## S/NiAl(110) with 8.7 S atoms nm⁻² adsorbed on the originally clean surface, reaction 1/2 S2(g) → S(surface), A = 0.92 nm² per surface cell
rev-vdW-DF2//r²SCAN+rVV10 results
remark: r2SCAN+rVV10 missed its lab check; a rebuilt layer, which a real surface needn't reach
mean reaction energy (from zero up to this coverage): -2.11 eV
mean reaction energy (from 4.3 per nm² up to this coverage): -1.81 eV

## amorphous InGaZnO_x (In/Ga/Zn molar ratio 1/2/1), Zn atom (neighbours O at 1.92, 1.94, 1.97 and 2.02 Å; nearest metal Zn at 2.93 Å; 4.67 Å from the defect) at an O vacancy (charge +1; the missing O was bonded to 3 Ga; nearest metals Ga at 1.7 Å, Ga at 2.7 Å, Ga at 3.2 Å, Zn at 3.3 Å and Zn at 3.4 Å)
LAK on r²SCAN geometries results
remark: a learned potential made the glass; this form is never the stable one in HSE06
net s spin on the atom (in its PAW sphere): 0.003 electrons
net p spin on the atom (in its PAW sphere): 0.003 electrons
net d spin on the atom (in its PAW sphere): 0.001 electrons

## Si₃N₄ (amorphous, surface NH₂: 4.3 nm⁻², surface NH: 4.3 nm⁻²), etch step (*N)2SiF2 + H2O(g) → (*N)SiF2(OH) + *NH (H2O breaking the Si-N back bond; once the site has reacted with 1 HF), site: Si, initial bonds: F 1.59 Å, F 1.61 Å, N 1.73 Å, N 1.75 Å, bond broken: 1.73 Å, cell area: 1.16 nm²
r²SCAN+rVV10 results
remark: one patch of a glass that a learned potential made; one site of one small amorphous model; the surface is metastable, as it has a lower form
zero-point correction to the activation barrier (from the adsorbed state): -0.09 eV
zero-point correction to the transition-state energy (relative to the separated reactants): 0.00 eV
zero-point correction to the adsorption energy before reaction: 0.09 eV

## molybdenum (110) surface with adsorbed (CH₃)₃CN, lateral cell area: 1.12 nm²
rev-vdW-DF2 results
work function (0.9 per nm²): 4.29 eV
mean Bader charge per adsorbate (0.9 per nm²): -0.92 e
work function (1.8 per nm²): 3.87 eV
mean Bader charge per adsorbate (1.8 per nm²): -0.95 e
work function (2.7 per nm²): 3.67 eV
mean Bader charge per adsorbate (2.7 per nm²): -0.95 e

## gaseous NiCl2(AsH3)⁻, doublet, anion of: (arsine)dichloronickel
ωB97X-D3(BJ) results
zero-point energy: 0.709 eV
lowest harmonic wavenumber: 32 cm-1
highest harmonic wavenumber: 2259 cm-1

## aqueous equilibrium [Cu(H2O)4]⁺ + C10H12N2O8⁴⁻ ⇌ [Cu(C10H12N2O8)(H2O)]³⁻ + 3 H2O, ligand, in any protonation state: ethylenediaminetetraacetate
ωB97M-V/SMD//B3LYP-D4 with no outer waters results
remark: this method missed its lab check; the method's mean absolute error on like measurements is 8.1 log units
log10 of the binding constant at 25 °C: 22.7
standard Gibbs energy of reaction at 25 °C: -129.7 kJ/mol

## NiSi (space group Pnma, No. 62), randomly distributed Si vacancies, 12.0 defects per 100 lattice sites, i.e. 24% of the Si sublattice, static lattice, directionally averaged
LDA + Kubo-Greenwood on PBEsol geometries results
remark: not checked against measurements; the lattice partly rebuilt itself on relaxing; a cell changed shape, which a film might not allow
residual resistivity: 148 μΩ cm
residual resistivity per defect concentration: 12 μΩ cm per % of sites

## Al (space group Fm3̄m, No. 225), free-standing wire, 0.45 nm across and running along [111],, 7 atoms/cell
RPBE on rescaled r²SCAN geometries results
density of states at the Fermi level: 0.227 states/(eV atom)